First-principles data

DFT-PBEsol run on tungsten at the Σ11 (113)[11̄0] symmetric tilt boundary of body-centered cubic Mo, one solute atom per 0.99 nm² (remark: only its sign in r2SCAN was checked against measurements) finished: Rice-Wang change in work of separation per solute atom, solute at its most stable site on either fracture surface (negative if embrittling) = -0.02 eV